Calculated properties

1. beta1-NiZn (space group P4/mmm, tetragonal), (201) facet, no spin: DFT (r2SCAN) surface energy σ 1.9 J m⁻²
2. chalcopyrite BeSiAs₂ (space group I4̄2d, tetragonal): Boltzmann equation in r²SCAN+rVV10 fractional contribution of intermode tunnelling to κph at room temperature from the phonon Boltzmann equation in r2SCAN 0.34 %, maximum-to-minimum directional phonon thermal conductivity ratio at room temperature from vdW-corrected r²SCAN 1.02, lattice thermal conductivity along the least conductive direction at room temperature (dispersion-corrected r2SCAN) 126.68 W/m-K, mean phonon Γ/ω (r2SCAN+vdW, 300 K) 0.2 %, Tr(κL)/3 at room temperature from DFT (r2SCAN) and the Boltzmann transport equation 127.60 W/m-K
3. orthorhombic DyRu₂B (space group Pnma, orthorhombic): DFT (r2SCAN) (remark: 4f moments left out) net magnetization 0.0 Bohr magnetons per atom
4. tetragonal Sr₁₂Al₁₄O₃₃ (space group I4̄, tetragonal): r²SCAN+rVV10 mass density 3.51 g/cm³, energy above the convex hull of competing phases 27 meV/atom, cohesive energy 6.17 eV per atom
5. tetragonal AgZn₂AlTe₄ (space group I4̄2m, tetragonal): HSE06+D3 average volume per atom 28 Å3/atom
6. orthorhombic HfFe₆Ga₆ (space group Immm, orthorhombic): phonons alone in PBEsol, with the spins held in order, at 300 K phonon-limited electron mean free path at room temperature 4.8 nm, phonon contribution to the electrical resistivity at room temperature 43.70 μΩ cm
7. rhombohedral ScAlCO (space group R3̄m, rhombohedral): DFT (r2SCAN) modulus of rigidity (G) 130 GPa, tensile modulus 316 GPa
8. rhombohedral Hf₄CN₃ (space group R3̄m, rhombohedral): r²SCAN, with independent particles extinction coefficient κ of the film at a wavelength of 365 nm 0.78, film RI at 365 nm 1.62
9. In4AsP3 (space group Amm2): HSE06 with spin-orbit coupling where it matters, averaged at 300 K, over all directions avg. mh* at the HSE06 level 0.47 mₑ
10. tetragonal SmCu₄P₂ (space group P4₂/mnm, tetragonal): DFT (r2SCAN) (remark: 4f levels left out) calculated band gap Eg 0.0 eV
11. epsilon carbide (Fe₃C), (112̄2) facet: DFT (r2SCAN) surface energy σ 2.2 J m⁻²
12. Hg3CdSe4 (space group Pmn21): hybrid DFT (HSE06) calculated band gap Eg 0.3 eV
13. hexagonal ZrCoGa (space group P6̄2m, hexagonal): r²SCAN+DMFT at 600 K with a fixed double counting, paramagnetic, with an assumed rate for phonons (remark: with mostly assumed scattering) ρ(T = 600 K) calculated within DMFT 83 μΩ cm, DMFT Seebeck coefficient at 600 K -8.3 μV K⁻¹
14. tetragonal AgPN₂ (space group I4̄2d, tetragonal): G0W0 with spin-orbit coupling calculated band gap Eg 3.4 eV
15. rhombohedral Fe₃Co₄Si (space group R3̄m, rhombohedral): DFT (r2SCAN) modulus of rigidity (G) 121 GPa, tensile modulus 304 GPa
16. cubic MgTi₃N₄ (space group Pm3̄m, cubic): DFT (r2SCAN) average volume per atom 9 Å3/atom
17. rhombohedral LuAl(BO₃)₂ (space group R3̄, rhombohedral): hybrid DFT (HSE06) net magnetization 0.0 Bohr magnetons per atom
18. monoclinic La₂Y₃Ge₄ (space group P2₁/c, monoclinic): r²SCAN+rVV10 (remark: the magnetic order is undecided) site magnetic moment (max.) 0.05 Bohr magnetons, net magnetization 0.02 T, abs((N_↑ − N_↓)/(N_↑ + N_↓)) at EF 25 %
19. tetragonal Li₂PbSiS₄ (space group I4̄2m, tetragonal): perturbation theory (r²SCAN) optical dielectric constant (AMSET input) 6.4
20. orthorhombic V₁₂Ge₃Sb (space group Pmmm, orthorhombic): DFT-PBEsol formation energy -0.3 eV per atom
21. rhombohedral Zn₃BeS₄ (space group R3m, rhombohedral): TASK calculated band gap Eg 4.3 eV
22. D023 MnPd₃: DFT (r2SCAN) B0 162 GPa
23. CsP3O8 (space group P-1), element: P: the Bethe-Salpeter equation for an X-ray absorption spectrum (on r²SCAN's bands) (remark: at one of P's 3 sites) P K-edge XANES first-peak cross section (BSE) 0.95 Mb
24. rhombohedral Pd₃Se₈ (space group R3̄, rhombohedral): anisotropic Eliashberg theory in r²SCAN Tc (anisotropic Eliashberg, r2SCAN, any SOC correction included) 2.0 K